We ran r2SCAN+rVV10 on NaLiTl2I4 in P2/m, No. 10 and found that its conduction-band effective mass is 0.43 m0.
We ran r2SCAN+rVV10 on C12H21N2NaS in P-1 and found that its zz component of the Na electric-field-gradient tensor in its principal axis system is -1.28 ×10²¹ V/m², its ηQ(Na) is 0.50, its magnitude of CQ(Na) is 3.21 MHz, its highest-frequency Na NQR line is 1.67 MHz, its zz component of the S electric-field-gradient tensor in its principal axis system is 21.2 ×10²¹ V/m² and its ηQ(S) is 0.27.
We ran r²SCAN on Hf5PtZn4 in P4/mmm, No. 123 and found that its average interband contribution to Im(ε) in the 800–2500 nm range is 34.
When La4Sb2N2S in C2/m is calculated with r2SCAN+rVV10, the ε″ (interband, 0.5 eV) is 1.1, the ε″ (interband, 0.75 eV) is 1.9, the ε″ (interband, 1 eV) is 1.8, the ε″ (interband, 1.25 eV) is 2.3, the ε″ (interband, 1.5 eV) is 3.0 and the ε″ (interband, 2 eV) is 3.4.
We ran r²SCAN on HfZrTiNi4As4 in Pm and found that its shear modulus μ is 74.0 GPa, its Young modulus is 190 GPa, its Poisson's ratio ν is 0.29, its density ρ is 8.35 g cm⁻³, its modulus of hydrostatic compression is 148 GPa and its universal elastic anisotropy (AU) is 0.09.
When CeAuN in P4/nmm, No. 129 is calculated with r²SCAN, the ⟨q_Bader⟩(Ce) is 1.97 e, the ⟨q_Bader⟩(Au) is -0.56 e and the ⟨q_Bader⟩(N) is -1.42 e.
When Cu6AlGe in Pmm2, No. 25 is calculated with r²SCAN, the 400–700 nm absorption cross section per volume of a sphere in water in the small-particle limit is 21 μm²/μm³ and the 700–1350 nm absorption cross section per volume of a sphere in water in the small-particle limit is 2.3 μm²/μm³.
We ran r2SCAN+rVV10 on (H3O)SbF6 in I213 and found that its conduction-band effective mass is 0.81 m0.
We ran r²SCAN on CaMnPtGe2 in I-4m2, No. 119 and found that its plasma frequency is 2.58 eV, its vF,rms is 3.92 ×10⁵ m/s, its resistivity–mean free path product (ρλ) is 31.3 ×10⁻¹⁶ Ω m², its smallest intraband plasma frequency is 2.15 eV, its max. plasma freq. is 2.77 eV and its resistivity × MFP along the best axis is 27.4 ×10⁻¹⁶ Ω m².
We ran r2SCAN+U on CoWO3F2 in Cmcm, No. 63 and found that its B/G ratio is 2.28, its speed of sound (longitudinal) is 5.25 km s⁻¹, its transverse wave speed cT is 2.76 km s⁻¹, its mean sound speed is 3.09 km s⁻¹, its θ_Debye is 394 K and its κL,min is 1.1 W/(m K).
When Sc6FeRu5 in Immm, No. 71 is calculated with r²SCAN, the theoretical Eg is 0.0 eV.
We ran r²SCAN on Zr3N in Cmme, No. 67 and found that its width of the hyperbolic region is 0.00 eV and its average interband contribution to Im(ε) in the 800–2500 nm range is 42.